We ran r²SCAN on interstitial Ta in monoclinic HfO2 (P21/c) (net spin 0 μB at charge +1 and 1 μB at charge 0) (remark: such energies were too low in their lab check) and found that its vertical photoionization energy for electron emission from charge state 0 is 1.55 eV.
We ran PBEsol on HSE06 geometries on C on O's site with added H (charge +4; spin moment 1 μB; 1.0 Å into the amorphous InGa3Zn2O8 from the interface; nearest its centre are O at 1.2 Å, O at 1.9 Å and C at 2.0 Å) in a stack of a-HfO₂/a-InGa₃Zn₂O₈ stack (remark: atoms' shifts narrowly missed their lab check; one small model of the interface; includes a wider rearrangement of the stack; atoms move off their sites; a lower structure may be missing) and found that its initial-state Ga 2p binding energy shift due to the defect, for a single atom 4.1 Å from the defect centre is 0.51 eV, its initial-state O 1s binding energy shift due to the defect, for a single atom 4.4 Å from the defect centre is 0.05 eV, its initial-state O 1s binding energy shift due to the defect, for a single atom 4.7 Å from the defect centre is 0.89 eV, its initial-state Zn 2p binding energy shift due to the defect, for a single atom 4.7 Å from the defect centre is 0.64 eV and its initial-state O 1s binding energy shift due to the defect, for a single atom 4.8 Å from the defect centre is 0.17 eV.
When the gas-phase dissociative ionization e⁻ + SiMe2(NH2)2 → SiMe(NH2)2 + CH3⁺ + 2 e⁻ is calculated with B2GP-PLYP-D3(BJ)//ωB97X-D3(BJ) (remark: not checked against measurements), the thermodynamic threshold (T = 0 K) is 13.64 eV.
When an N atom (in NH; bonded to H, and to 3 Mo of the surface) of the adsorbed product of the step NH2* → NH* + H* (earlier: NH2 is adsorbed alone) on bare Mo(110) (coverage 0.89 per nm²) is calculated with PBEsol ΔSCF on r2SCAN+rVV10 geometries (remark: not checked against measurements; the product may have lower forms), the N 1s CLS relative to N coordinated to 3 H in an isolated NH₃ molecule, with the pre-adsorption surface work function added is -3.30 eV.
We ran r²SCAN on a Fe interstitial defect (Feᵢ) in zinc-blende aluminum arsenide (F-43m) and found that its nearest-neighbour distance dNN of Fe (neighbour: As), charge +2 is 2.46 angstrom, its nearest-neighbour distance dNN of Fe (neighbour: Al), charge +1 is 2.53 angstrom and its nearest-neighbour distance dNN of Fe (neighbour: Al), charge 0 is 2.47 angstrom.
When a free-standing (0001) film of 3 cation layers cut from wurtzite (P63mc) ZnO (2×2 cell, with 1 × (O²⁻ added on the positive face and O²⁻ taken off on the negative face) per 36 Å² cell) is calculated with r2SCAN+rVV10 (remark: not checked against measurements), the CN_eff (cation layer 1 from the polarization's positive face) is 3.7, the CN_eff (cation layer 2 from the polarization's positive face) is 4.0 and the CN_eff (cation layer 3 from the polarization's positive face) is 3.2.
When dissociation of cyclic CH(SiH)CHCHCHCH* into (Cp)* + SiH* on Si-terminated TaSi₂(10-12) is calculated with harmonic transition-state theory on rev-vdW-DF2 (remark: this method missed its lab check on barriers), the log10(kf/s⁻¹) at 200 °C is 6.9, the log10(kf/s⁻¹) at 300 °C is 8.3, the log10(kf/s⁻¹) at 400 °C is 9.2 and the log10 kb (s⁻¹ per site, unit coverages) at 300 °C is 8.0.
When the gas-phase dissociation AsH2(NEt2) → AsH2 + NEt2 is calculated with B2GP-PLYP-D3(BJ)//ωB97X-D3(BJ) (remark: not checked against measurements), the BDE(0 K) is 2.23 eV.
We ran scalar-relativistic r2SCAN on a free pair of neutral phosphorus and lead atoms (lowest electronic state found, positive if the Pb end is positive) and found that its net electric dipole at a pair distance of 1.3 Å is 0.61 D, its net electric dipole at a pair distance of 1.4 Å is 0.67 D, its net electric dipole at a pair distance of 1.5 Å is 0.84 D, its net electric dipole at a pair distance of 1.6 Å is 1.05 D, its net electric dipole at a pair distance of 1.8 Å is 1.55 D and its net electric dipole at a pair distance of 2 Å is 2.08 D.
When the reaction (O)2Sn(NMe2)2* + H2O → (O)2Sn(NMe2)(OH)* + HNMe2 (co-reactant's ligand exchange; following O-H* + Sn(NMe2)4 → O-Sn(NMe2)3* + HNMe2 and then O-H* + O-Sn(NMe2)3* → (O)2Sn(NMe2)2* + HNMe2; the grafted Sn is bonded to two O of the surface) on hydroxylated (110) face of rutile SnO₂ with 4.7 terminal OH and 4.7 bridging OH per nm² (1.29 nm² cell) is calculated with ωB97M-V//r2SCAN+rVV10 (remark: not checked against measurements; sensitive to the slab's thickness; the starting fragment isn't quite the equation's), the adsorption energy before reaction (negative if bound) is -0.74 eV, the reaction energy with both reactants and products at infinite separation is -0.07 eV, the energy change from the separated reactants to the separated products, at the energetically preferred site found is -0.03 eV, the reaction energy ΔE, separated reactants → adsorbed products (before desorption) is -1.06 eV and the desorption energy of the volatile product is 0.99 eV.
We ran RPBE on substitutional Y on the Ta site (YTa) in θ-tantalum nitride (remark: not checked against measurements) and found that its lowest principal elastic dipole moment (positive sign: defect expands the lattice) is 10.1 eV, its intermediate principal elastic dipole component (sign convention: positive = expansive) is 13.8 eV and its P1 (elastic dipole principal values ordered P1 ≥ P2 ≥ P3, positive for dilatation of the crystal) is 13.8 eV.
When gaseous IrCl2Br2 (name: dibromodichloroiridium) is calculated with binary-encounter-Bethe (BEB) theory on Hartree-Fock orbitals with an ωB97M-V threshold (remark: not checked against measurements; its ionization threshold is unsure; Hartree-Fock's electronic state may differ from DFT's; a ground state's spin is unsure), the total electron impact ionisation cross-section at 70 eV is 17.7 Å², the total electron impact ionisation cross-section at 100 eV is 17.0 Å², the total electron impact ionisation cross-section at 200 eV is 13.3 Å², the total electron impact ionisation cross-section at 500 eV is 7.75 Å² and the total electron impact ionisation cross-section at 1000 eV is 4.68 Å².
When a Si dangling bond (backed by two O and one Ge) near the interface of SiO2 on Ge(001) (1.1 Å into the amorphous SiO2 from interface 2) is calculated with r²SCAN (remark: one site in one model; one charge is only metastable; the same calculation in HSE06 missed its lab check), the Et − Ev (+1/-1), Ge is 0.82 eV.
We ran ωB97M-V//r2SCAN+rVV10 on the etch reaction ScF3(s) + 2 HI(g) → ScFI2(g) + 2 HF(g) of ScF₃ in its bulk form (Pm-3m) (remark: only r2SCAN+rVV10 has a lab check's verdict) and found that its overall reaction energy, normalized per atom removed is 4.22 eV.
When Cu₂LaGe₂ (I4/mmm) (r2SCAN structure) is calculated with HSE06 + Boltzmann transport with a constant relaxation time (remark: the same calculation in r2SCAN missed its lab check on Hall coefficients for a constant mean free path), the initial slope dρ_H/dB of the ordinary Hall resistivity for B ∥ a at 295 K (negative if electron-like) is 3.13 ×10⁻¹⁰ m³/C, the low-field ordinary Hall coefficient RH at 295 K for B ∥ c is 0.646 ×10⁻¹⁰ m³/C and the ordinary Hall effect (OHE) coefficient averaged over orientations at 295 K (weak field, negative for electrons) is 2.30 ×10⁻¹⁰ m³/C.
When the gas-phase dissociative ionization e⁻ + Sn(OH)(dmap) → Sn(OH) + dmap⁺ (rearranged) + 2 e⁻ (dmap: 1-dimethylamino-2-propoxo) is calculated with r2SCAN-D4//ωB97X-D3(BJ) (remark: not checked against measurements), the thermodynamic threshold (T = 0 K) is 9.01 eV.